Computed values

## amorphous gallium zinc oxide with an atomic Ga:Zn ratio of 2:1, O atom (neighbours Ga at 1.80 Å (which has 4 O), Zn at 1.91 Å (4 O), Ga at 1.99 Å (5 O)), sample 3, generated by quenching, no defect introduced, smeared by 1 eV, energy axis anchored to the peak position measured for ZnO
r²SCAN with half a core hole results
remark: such values missed their lab check; a learned potential made the glass
onset of the O K-edge absorption (where the cross-section reaches 0.25 Mb): 532.11 eV
centroid of the O K-edge absorption (over 528 to 548 eV): 539.31 eV
peak energy of the O K-edge absorption (1st of 3 peaks): 536.9 eV
peak energy of the O K-edge absorption (2nd of 3 peaks): 539.4 eV
peak energy of the O K-edge absorption (3rd of 3 peaks): 543.4 eV

## gas-phase reaction AlMeF2 → AlMeF + F
a collision-limit estimate on ωB97M(2)//PBE0-D3(BJ) results
remark: not checked against measurements
log10 of an upper bound on the high-pressure rate constant in s⁻¹ (200 °C): -55.2
log10 of an upper bound on the high-pressure rate constant in s⁻¹ (300 °C): -42.6
log10 of an upper bound on the high-pressure rate constant in s⁻¹ (400 °C): -33.7

## transition state of the gas-phase ligand exchange Rh(EtCp)(CO)2 + Al(CH3)3 → Rh(CH3)(CO)2 + Al(EtCp)(CH3)2, spin multiplicity 1, reaction step 1/2
ωB97X-D3(BJ) results
Rh-C distance (bond that the reaction breaks): 2.23 Å
Rh-C Mayer bond order (bond that the reaction breaks): 1.12
Al-C distance (bond that the reaction breaks): 2.00 Å
Al-C Mayer bond order (bond that the reaction breaks): 0.93
Rh-C distance (bond that the reaction forms): 2.87 Å
Rh-C Mayer bond order (bond that the reaction forms): 0.14

## low-cristobalite SiO2(101) carrying 4.9 single (Q³) SiOH groups per 100 Å², reaction OH* + AcOH → OAc* + H2O (surface group's replacement), 1.63 nm² surface cell
transition-state theory on HSE06-D3(BJ)//r²SCAN+rVV10 with a CCSD(T) cluster correction results
remark: not checked against measurements
log10 of the rate of crossing the barrier in s⁻¹ (from the gas at 1 Torr, per free site, 100 °C): -4.8
log10 of the rate of crossing the barrier in s⁻¹ (from the gas at 1 Torr, per free site, 200 °C): -3.7
log10 of the rate of crossing the barrier in s⁻¹ (from the gas at 1 Torr, per free site, 300 °C): -3.0
log10 of the rate of crossing the barrier in s⁻¹ (from the gas at 1 Torr, per free site, 400 °C): -2.5
log10 of the rate constant of crossing the barrier in s⁻¹ (from the adsorbed state, 100 °C): -4.6
log10 of the rate constant of crossing the barrier in s⁻¹ (from the adsorbed state, 200 °C): -1.0